When cyclo-CCHCHCHCHCH_ads at the Mo(321) surface is calculated with rev-vdW-DF2, the shortest C-Mo distance (adsorbate C, surface Mo) is 2.15 Å, the shortest H-Mo distance (adsorbate H, surface Mo) is 2.02 Å, the max. C-C bond length (adsorbate) is 1.49 Å and the carbon–hydrogen bond length in the adsorbate is 1.15 Å.